Simulation summary

PET-OMAD-S (machine-learned potential) gives L12 ScGa3 (Pm-3m) (remark: without LO-TO splitting) an ω_max(Γ) of 246 cm-1.